| Compound | Space group | System | Theory | Remark | Result |
|---|---|---|---|---|---|
| K₂NbO₆Os | Fm-3m | - | HSE06 | - | calculated bandgap 0.5 eV |
| CdGa2O2 | Cmc21 | - | r2SCAN | - | magnetic moment 0.0 μB/atom |
| MnS₆SiW | P3m1 | - | r2SCAN+rVV10 | - | magnetic moment 0.0 μB/atom |
| AsCs₄S₅ | C2/m | - | HSE06 | - | calculated minimum direct band gap 2.52 eV; calculated fundamental gap including spin–orbit effects 2.46 eV |
| SiSn₂Te₆ | P1 | - | r2SCAN+rVV10 | - | enthalpy of formation -0.1 eV per atom |
| InMg₃N₃ | P6₃/mmc | - | r2SCAN | - | magnetic moment 0.0 μB/atom |
| BMo₃ | P2/m | - | r2SCAN | - | enthalpy of formation -0.2 eV per atom |
| MnNTi | P4/nmm | - | r2SCAN | - | density 5.81 g/cm³; atomization energy per atom 5.44 eV per atom; electronic density of states at the Fermi level N(EF) 0.527 per eV per atom |
| Ca₂TaTe₄ | P2/m | - | r2SCAN | - | mean atomic volume 31 Å^3/atom |
| Mn3Fe5B4 | Cmmm | - | r2SCAN | - | magnetic moment 0.0 μB/atom |
| Ba₂MgN₃Sm | Cm | - | r2SCAN | 4f moments left out | magnetic moment 0.0 μB/atom |
| AsBa₂ | I4/mmm | (103) slab | r2SCAN+rVV10 | - | E_vac − EF 2.2 eV |